Computed values

a parallel bilayer of MoSi2N4 in AbBcBbA AbBcBbA stacking, under a vertical pressure of 4 GPa, sites lettered from the bottom, anions in capitals / optB86b-vdW (remark: not checked against measurements) / energy (enthalpy) relative to AbBcBbA BcCaCcB stacking: 137.42 meV per unit cell / distance from the top atomic plane of the lower layer to the bottom atomic plane of the upper layer: 3.130 Å